{"compound": "Lu3Ni2Ge3", "space_group": "Cmcm", "method": "DFT-r2SCAN", "450 nm reflectance [%]": 43, "550 nm reflectance [%]": 44, "633 nm reflectance [%]": 49, "650 nm reflectance [%]": 49}
{"compound": "Cr2MnAl", "space_group": "P4mm", "method": "DFT-r2SCAN", "450 nm reflectance [%]": 48, "550 nm reflectance [%]": 47, "633 nm reflectance [%]": 49, "650 nm reflectance [%]": 49}
{"compound": "ZrVRh6", "space_group": "P4/mmm", "method": "DFT-r2SCAN", "450 nm reflectance [%]": 63, "550 nm reflectance [%]": 68, "633 nm reflectance [%]": 72, "650 nm reflectance [%]": 72}
{"compound": "Pt3AuB", "space_group": "C2/m", "method": "DFT-r2SCAN", "450 nm reflectance [%]": 45, "550 nm reflectance [%]": 59, "633 nm reflectance [%]": 64, "650 nm reflectance [%]": 65}
{"compound": "BaCaSi", "space_group": "P-62m", "method": "DFT-r2SCAN", "450 nm reflectance [%]": 41, "550 nm reflectance [%]": 48, "633 nm reflectance [%]": 47, "650 nm reflectance [%]": 47}
{"compound": "Sc3Ga4Ge2", "space_group": "P-62m", "method": "DFT-r2SCAN", "450 nm reflectance [%]": 53, "550 nm reflectance [%]": 58, "633 nm reflectance [%]": 58, "650 nm reflectance [%]": 59}
{"compound": "TmRh2Ge2", "space_group": "I4/mmm", "method": "DFT-r2SCAN", "450 nm reflectance [%]": 44, "550 nm reflectance [%]": 51, "633 nm reflectance [%]": 54, "650 nm reflectance [%]": 55}
{"compound": "LaMg4Pd2", "space_group": "Cmmm", "method": "DFT-r2SCAN", "450 nm reflectance [%]": 52, "550 nm reflectance [%]": 69, "633 nm reflectance [%]": 74, "650 nm reflectance [%]": 75}
{"compound": "AgPd3Te6", "space_group": "R3", "method": "r2SCAN+rVV10", "450 nm reflectance [%]": 63, "550 nm reflectance [%]": 67, "633 nm reflectance [%]": 64, "650 nm reflectance [%]": 64}
{"compound": "TaRh8", "space_group": "I4/mmm", "method": "DFT-r2SCAN", "450 nm reflectance [%]": 64, "550 nm reflectance [%]": 64, "633 nm reflectance [%]": 73, "650 nm reflectance [%]": 74}
{"compound": "ScRuZn4", "space_group": "F-43m", "method": "DFT-r2SCAN", "450 nm reflectance [%]": 57, "550 nm reflectance [%]": 59, "633 nm reflectance [%]": 53, "650 nm reflectance [%]": 51}
{"compound": "Zn3GaAl", "space_group": "C2/m", "method": "DFT-r2SCAN", "450 nm reflectance [%]": 85, "550 nm reflectance [%]": 83, "633 nm reflectance [%]": 83, "650 nm reflectance [%]": 82}
{"compound": "Hf2Co3Ni", "space_group": "R-3m", "method": "DFT-r2SCAN", "450 nm reflectance [%]": 57, "550 nm reflectance [%]": 61, "633 nm reflectance [%]": 62, "650 nm reflectance [%]": 62}
{"compound": "BaAg7Zn5", "space_group": "Imm2", "method": "DFT-r2SCAN", "450 nm reflectance [%]": 71, "550 nm reflectance [%]": 76, "633 nm reflectance [%]": 78, "650 nm reflectance [%]": 78}
{"compound": "Sr2PtGaN", "space_group": "P21/m", "method": "DFT-r2SCAN", "450 nm reflectance [%]": 31, "550 nm reflectance [%]": 25, "633 nm reflectance [%]": 37, "650 nm reflectance [%]": 38}
{"compound": "Sc2PdGa8", "space_group": "P4/mmm", "method": "DFT-r2SCAN", "450 nm reflectance [%]": 64, "550 nm reflectance [%]": 65, "633 nm reflectance [%]": 63, "650 nm reflectance [%]": 62}
{"compound": "LaSc2MgAu4", "space_group": "R-3m", "method": "DFT-r2SCAN", "450 nm reflectance [%]": 45, "550 nm reflectance [%]": 54, "633 nm reflectance [%]": 68, "650 nm reflectance [%]": 70}
{"compound": "antiperovskite Fe3RhN", "space_group": "Pm-3m", "method": "DFT-r2SCAN", "450 nm reflectance [%]": 53, "550 nm reflectance [%]": 50, "633 nm reflectance [%]": 49, "650 nm reflectance [%]": 50}
{"compound": "Y3RhC4", "space_group": "Immm", "method": "DFT-r2SCAN", "450 nm reflectance [%]": 42, "550 nm reflectance [%]": 42, "633 nm reflectance [%]": 43, "650 nm reflectance [%]": 41}
{"compound": "MgIn5", "space_group": "Cmmm", "method": "DFT-r2SCAN", "450 nm reflectance [%]": 91, "550 nm reflectance [%]": 91, "633 nm reflectance [%]": 91, "650 nm reflectance [%]": 91}
{"compound": "LaBe13", "space_group": "Fm-3c", "method": "DFT-r2SCAN", "450 nm reflectance [%]": 47, "550 nm reflectance [%]": 45, "633 nm reflectance [%]": 49, "650 nm reflectance [%]": 49}
{"compound": "BaCaPd4In2", "space_group": "P-6m2", "method": "DFT-r2SCAN", "450 nm reflectance [%]": 41, "550 nm reflectance [%]": 52, "633 nm reflectance [%]": 52, "650 nm reflectance [%]": 54}
{"compound": "Sr2Ga3Al5", "space_group": "Ibam", "method": "DFT-r2SCAN", "450 nm reflectance [%]": 64, "550 nm reflectance [%]": 59, "633 nm reflectance [%]": 58, "650 nm reflectance [%]": 57}
{"compound": "BaAu2InSe4", "space_group": "I222", "method": "r2SCAN+rVV10", "450 nm reflectance [%]": 30, "550 nm reflectance [%]": 29, "633 nm reflectance [%]": 23, "650 nm reflectance [%]": 22}
{"compound": "TiIr2Pt", "space_group": "P4/mmm", "method": "DFT-r2SCAN", "450 nm reflectance [%]": 66, "550 nm reflectance [%]": 64, "633 nm reflectance [%]": 64, "650 nm reflectance [%]": 63}
{"compound": "Ca2Pd2P", "space_group": "Immm", "method": "DFT-r2SCAN", "450 nm reflectance [%]": 40, "550 nm reflectance [%]": 52, "633 nm reflectance [%]": 54, "650 nm reflectance [%]": 53}
{"compound": "YTi2Rh3", "space_group": "P4/mmm", "method": "DFT-r2SCAN", "450 nm reflectance [%]": 46, "550 nm reflectance [%]": 48, "633 nm reflectance [%]": 50, "650 nm reflectance [%]": 50}
{"compound": "Ti2Mn3Co", "space_group": "R-3m", "method": "DFT-r2SCAN", "450 nm reflectance [%]": 53, "550 nm reflectance [%]": 55, "633 nm reflectance [%]": 59, "650 nm reflectance [%]": 59}
{"compound": "Hf2IrAl3", "space_group": "P6_3/mmc", "method": "DFT-r2SCAN", "450 nm reflectance [%]": 43, "550 nm reflectance [%]": 50, "633 nm reflectance [%]": 53, "650 nm reflectance [%]": 54}
{"compound": "SrRh2B2N", "space_group": "I4/mmm", "method": "DFT-r2SCAN", "450 nm reflectance [%]": 46, "550 nm reflectance [%]": 44, "633 nm reflectance [%]": 48, "650 nm reflectance [%]": 50}
{"compound": "Ca2Ag3InGe4", "space_group": "P-4m2", "method": "DFT-r2SCAN", "450 nm reflectance [%]": 49, "550 nm reflectance [%]": 46, "633 nm reflectance [%]": 48, "650 nm reflectance [%]": 50}
{"compound": "TiCrPt6", "space_group": "P4/mmm", "method": "DFT-r2SCAN", "450 nm reflectance [%]": 64, "550 nm reflectance [%]": 60, "633 nm reflectance [%]": 62, "650 nm reflectance [%]": 63}